Simulation summary

LDA run on CoGe [Pnma], (001) surface, 12.1 Å film (remark: doubtful: it includes the strain energy of another functional's geometry) finished: surface energy σ = 2.17 J m-2
LDA run on Nb₂IrPdSi₂ [Pmc2₁], (010) face, 14.6 Å slab (remark: doubtful: it includes the strain energy of another functional's geometry) finished: surface energy σ = 3.22 J m-2
SevenNet-0 (machine-learned potential) run on InAl2NP2 [Imm2], (100) surface, 7.5 Å film finished: surface energy σ = 0.68 J m-2
PBEsol run on Sc4Ga2O [I4/mmm], (100) surface, 6.3 Å film finished: surface energy σ = 1.44 J m-2